{"formula": "orthorhombic B₃Sb₂P", "sg": "Cmc2₁", "xc": "hybrid DFT (HSE06)", "remark": "doubtful: it includes the strain energy of another functional's geometry", "energy of mixing from BP and BSb in the P63mc structure [meV/atom]": 44.44}